Calculated properties

According to Tersoff (force field), ordered Ge$_{0.3}$Si$_{0.7}$ in R3m (+2% biaxial strain in the (0001) plane) has an energy relative to the unstrained cell of 10.39 meV/atom and a mean in-plane stress, positive in tension of 3.887 GPa.